Calculated properties

According to SevenNet-0+D3(BJ) (machine-learned potential), cadmium telluride (001) (space group No. 62) (11.5 Å film) has an E_surf of 0.3 J/m2.

According to r2SCAN+SOC, neutral interstitial argon in Sr₄Pd₅Zn₃ (space group No. 187) (36-atom cell, from the pure elements) (remark: doubtful: it includes the strain energy of another functional's geometry) has an E_form of 2.9 eV.

At the HSE06 level, Cd₂HgZn₂S₅ (010) (space group No. 8) (7.9 Å film) shows a calculated direct band gap of 2.597 eV.

At the PBEsol+DMFT level, the (010) surface of Rb2PdPtO4 (space group Amm2) (7.3 Å film) shows a largest screened d-shell local moment in the paramagnetic phase of 0.063 Bohr magnetons, a maximum instantaneous local moment of a d shell of 0.917 Bohr magnetons and a quasiparticle mass enhancement of 1.008.

According to r2SCAN, neutral antisite niobium on the titanium sublattice in TiTa₂NbC₄ (space group No. 123) (32-atom cell) has an avg. 1NN radial relaxation around the defect (+ outward, − inward) of 0.026 Å and a max. displacement of host atoms of 0.032 Å.

According to r2SCAN+D3(BJ), SnPt₂Se₆ (space group No. 162) (remark: doubtful) has a m_e* of 0.57 mₑ.

According to PBEsol, Ta₃Nb₈ (001) (space group No. 12) (12.4 Å film) has an E_surf of 2.8 J/m2.

According to HSE06, Fe₄Co₃ (0001) (space group No. 166) (5.7 Å film) has a density of states N(E) averaged over approximately E_F ± 0.2 eV of 0.278 states/eV per atom and a highest spin moment of any atom of 3.400 Bohr magnetons.